First-principles data

Al2BPAs2 (space group P3m1) was studied in rev-vdW-DF2, where its hole conductivity effective mass (directional harmonic mean) equals 0.248 m₀.